Na3LiZn2S4 (space group Imm2) (+1.6% uniaxial strain along [100]) was studied in r2SCAN, where its unit-cell parameter a equals 3.957 angstrom, its cell length b equals 8.511 angstrom, its length of lattice vector c equals 11.79 angstrom, its D_calc equals 2.800 g/cm^3, its mean nearest-neighbour distance equals 2.481 angstrom and its shortest bond length from Li to its first coordination sphere equals 2.311 angstrom.

InGaAlAs3 (space group Cm) was studied in PBEsol, where its unit-cell parameter a equals 13.61 angstrom, its cell length b equals 4.105 angstrom, its length of lattice vector c equals 5.809 angstrom, its D_calc equals 4.937 g/cm^3, its mean nearest-neighbour distance equals 2.479 angstrom and its lattice angle β of the conventional cell equals 115.2 deg.

Ge2 Si3 Sn1 (space group P3m1, no. 156) was studied in PBE, where its unit-cell parameter a equals 4.063 angstrom, its length of lattice vector c equals 10.02 angstrom, its D_calc equals 4.034 g/cm^3 and its mean nearest-neighbour distance equals 2.456 angstrom.

Bi1 O6 Sc3 (space group R3, no. 146) (+0.5% uniaxial deformation along [0001]) was studied in PBEsol, where its unit-cell parameter a equals 5.492 angstrom, its length of lattice vector c equals 14.43 angstrom, its D_calc equals 5.815 g/cm^3, its mean nearest-neighbour distance equals 2.092 angstrom, its shortest bond length from Sc to its first coordination sphere equals 2.038 angstrom and its longest center-to-vertex distance in the Sc coordination polyhedron equals 2.201 angstrom.

Within PBEsol, zinc blende indium monobismuthide is found to have a unit-cell parameter a of 6.721 angstrom, a D_calc of 7.083 g/cm^3, a mean nearest-neighbour distance of 2.910 angstrom and a shortest Bi nearest-neighbor distance of 2.910 angstrom.

Within PBE, B1 Ni3 Zr5 (space group P6₃/mcm, no. 193) is found to have a unit-cell parameter a of 7.975 angstrom and a length of lattice vector c of 5.487 angstrom.

Within PBE+U, Ag4 Cr1 O6 Sn1 (space group P6₃22, no. 182) is found to have a unit-cell parameter a of 5.595 angstrom and a length of lattice vector c of 12.63 angstrom.

Within r2SCAN, O6 Sn1 Sr2 Ti1 (space group P4/mmm, no. 123) (8 GPa) is found to have a unit-cell parameter a of 5.562 angstrom, a length of lattice vector c of 3.947 angstrom, a D_calc of 5.954 g/cm^3, a mean nearest-neighbour distance of 2.108 angstrom, a shortest bond length from Sn to its first coordination sphere of 1.973 angstrom and a longest center-to-vertex distance in the Sn coordination polyhedron of 2.013 angstrom.